DFT results

With PBE0-D3(BJ), we obtain for the gas-phase reaction WOCl4(PH3) → WOCl4 + PH3 a W-P bond length to the leaving ligand in the reactant of 2.862 Å, a total Mayer-Wiberg bond order to the leaving ligand of 0.27, a relaxed stretching force constant of the bond being broken of 43 N/m, an atoms-in-molecules (AIM) charge on the leaving ligand in the reactant of 0.12 e and an unrelaxed electronic dissociation energy of 72 kJ/mol.